Formula & Theory & Remark & Reaction energy with each species adsorbed separately [eV] \\
\hline
decomposition of adsorbed Mo(NH2)F6 to adsorbed MoF6 and NH2 over the Mo/N-terminated (001) surface of β-Mo2N & r²SCAN+rVV10//rev-vdW-DF2 & this method puts whole depositions too far uphill; may include the slab's own magnetism & -0.64 \\